PBE0@PBE gives a nanosheet of TlI (thallium iodide) (in-plane strain: +6%, biaxial) a calculated minimum direct energy gap of 4.425 eV.
DFT (PBEsol) predicts that CsGeClI2 [Pmm2] has a calculated minimum direct energy gap of 0.658 eV.